* triclinic Rh2Ga5 (P-1), V(Rh)^{0} defect, 28-atom cell, Ga-rich: PBEsol formation enthalpy 0.4 eV
* trigonal In3AlP2As2 (P3m1), P(Al)^{0} defect, 32-atom cell, from the pure elements: PBEsol formation enthalpy 2.3 eV
* kononovite (NaMgSO4F), V(S)^{0} defect, 32-atom cell, from the pure elements: PBEsol formation enthalpy 14.4 eV
* tetragonal Sr2Pd4P3Sb (P-4m2), Sb(i)^{0} defect, 30-atom cell, from the pure elements: PET-MAD-S 1.6 (machine-learned potential) formation enthalpy 0.9 eV
* monoclinic Zn6S3Se2Te (Cm), Te(i)^{0} defect, 36-atom cell, from the pure elements: r2SCAN+D3(BJ)-ATM formation enthalpy 3.4 eV
* monoclinic Ta2Nb4As3P3 (C2), P(As)^{0} defect (next to 4 Nb and 2 Ta), 36-atom cell, from the pure elements: HSE06 (remark: doubtful: it includes the strain energy of another functional's geometry) formation enthalpy -0.6 eV
* Ni2SeS3, V(S)^{0} defect in a sheet, 36-atom cell, from the pure elements: PBEsol formation enthalpy 0.9 eV
* cubic SnPtGe (F-43m), Ge(Sn)^{0} defect, 24-atom cell, from the pure elements: rSCAN (remark: doubtful: it includes the strain energy of another functional's geometry) formation enthalpy 0.3 eV
* tetragonal NpAsSe (P4/nmm), V(Np)^{0} defect, 24-atom cell, from the pure elements: r2SCAN (remark: doubtful: it includes the strain energy of another functional's geometry) formation enthalpy 4.7 eV
* tetragonal Zr3RuFe2 (P4/mmm), V(Ru)^{0} defect, 24-atom cell, from the pure elements: PET-OMat-S (machine-learned potential) formation enthalpy 2.1 eV
* monoclinic In6P3AsSb2 (Pm), V(In)^{0} defect (site 4 of 6), 24-atom cell, from the pure elements: HSE06 (remark: doubtful: it includes the strain energy of another functional's geometry) formation enthalpy 3.9 eV
* rhombohedral Li2MgCoF6 (R3), V(F)^{0} defect (site 1 of 2), 40-atom cell, from the pure elements: PBEsol formation enthalpy 5.1 eV
* triclinic MgCoZn11 (P-1), V(Zn)^{0} defect (next to 2 Co and 8 Zn), 26-atom cell, from the pure elements: PBEsol formation enthalpy 0.7 eV
* K2MgCoH6 (P-3), neutral H vacancy, 30-atom cell, from the pure elements: optPBE-vdW (remark: doubtful: it includes the strain energy of another functional's geometry) formation enthalpy 0.4 eV
* tetragonal La2Au2Al (P4/mbm), V(La)^{0} defect, 30-atom cell, from the pure elements: r2SCAN+SOC (remark: doubtful: it includes the strain energy of another functional's geometry) formation enthalpy 3.1 eV
* tetragonal Ir3Ni (P4/mmm), V(Ni)^{0} defect, 32-atom cell, Ir-rich: r2SCAN formation enthalpy 1.8 eV
* rhombohedral MgScAu4Zn2 (R-3m), Mg(Zn)^{0} defect, 32-atom cell, from the pure elements: PBEsol formation enthalpy -0.5 eV
* orthorhombic SnGe2Si2 (Imm2), Ge(i)^{0} defect, 30-atom cell, from the pure elements: HSE06 (remark: doubtful: it includes the strain energy of another functional's geometry) formation enthalpy 3.6 eV
* orthorhombic Ti3MoSi4 (Cmc21), V(Mo)^{0} defect, 32-atom cell, from the pure elements: MS-PBEl (remark: doubtful: it includes the strain energy of another functional's geometry) formation enthalpy 1.6 eV
* tetragonal Sr3Pt4Al4 (I-42m), Pt(i)^{0} defect, 33-atom cell, from the pure elements: GAM (remark: doubtful: it includes the strain energy of another functional's geometry) formation enthalpy 1.0 eV
* rhombohedral Nb7Rh (R-3m), V(Nb)^{0} defect (site 1 of 3), 32-atom cell, Rh-rich: r2SCAN+SOC (remark: doubtful: it includes the strain energy of another functional's geometry) formation enthalpy 3.3 eV
* orthorhombic Ru2PtCuAl2 (Cmmm), Al(Cu)^{0} defect, 24-atom cell, from the pure elements: r2SCAN+SOC (remark: doubtful: it includes the strain energy of another functional's geometry) formation enthalpy -2.6 eV
* Pb2SeTe (Pmmn), neutral Pb-on-Te antisite, 32-atom cell, from the pure elements: SCAN (remark: doubtful: it includes the strain energy of another functional's geometry) formation enthalpy 1.9 eV
* tetragonal Ca5Se4Te (I4/m), V(Ca)^{0} defect (next to 4 Se and 2 Te), 30-atom cell, from the pure elements: r2SCAN formation enthalpy 6.6 eV